{"compound": "Cs₂PdO₂", "space_group": "Immm", "system": "temperature: 300", "method": "Boltzmann equation in PET-MAD, on a structure that the potential relaxed and DFT didn't", "relative coherence contribution to the lattice thermal conductivity at 300 K (BTE, machine-learned potential) [%]": 3, "fractional four-phonon scattering rate Γ4/Γ_tot of heat-carrying phonons at 300 K from the Boltzmann transport equation (BTE) using an ML interatomic potential [%]": 17, "phonon mean free path at which the normalized cumulative κL reaches 0.5 (BTE with an MLFF, T = 300 K) [nm]": 7.8}
{"compound": "CrVO4-type indium orthophosphate", "system": "temperature: 300", "method": "Boltzmann equation in PET-MAD, on a structure that the potential relaxed and DFT didn't", "relative coherence contribution to the lattice thermal conductivity at 300 K (BTE, machine-learned potential) [%]": 2, "fractional four-phonon scattering rate Γ4/Γ_tot of heat-carrying phonons at 300 K from the Boltzmann transport equation (BTE) using an ML interatomic potential [%]": 8, "phonon mean free path at which the normalized cumulative κL reaches 0.5 (BTE with an MLFF, T = 300 K) [nm]": 34.8}